Ru-site Sn in amorphous Ru72B28, unweighted average over sites by RPBE on r2SCAN geometries (remark: the same calculation in r2SCAN missed its lab check; a learned potential made the glass; some hops differ from the host atom's; only 1 site gave a value; sites were chosen for an easy hop of the host's atom) => difference in vacancy-mediated diffusion activation energy from Ru self-diffusion, taken as barrier difference less vacancy binding energy -1.33 eV